Computed values

## (110)-oriented NiIrSi surface [F-43m, cubic], 3.8 Å film
HSE06 results
average DOS within approximately ±0.2 eV of the Fermi level: 0.625 states/eV per atom

## zirconium(IV) silicate [I4_1/amd, tetragonal], Ge substitutional on Si, 1 in 6
PET-OMat-S (machine-learned potential) results
substitution energy E_sub: 3.72 eV

## Ga4Zn3Sr2Si [P-4m2, tetragonal], neutral native Si interstitial, 30-atom cell
r2SCAN+rVV10 results
average DOS within approximately ±0.4 eV of the Fermi level: 0.268 states/eV per atom

## YLuF6 [Fm-3m]
PET-MAD-S 1.6 (machine-learned potential) results
mean atomic volume: 19.9 Å³/atom